Simulation summary

crystal, space group, case, method, "distance from the Pd atom to its nearest neighbour, Te (charge -1) [Å]", displacement of the Pd atom from the lattice site (charge -1) [Å], "distance from the Pd atom to its nearest neighbour, Te (charge -3) [Å]", displacement of the Pd atom from the lattice site (charge -3) [Å]
BiSbTe₃, "P2/m, #10", "Pd substituting for Sb, atomically ordered alloy", DD-RSH-CAM, 2.68, 0.26, 2.64, 1.63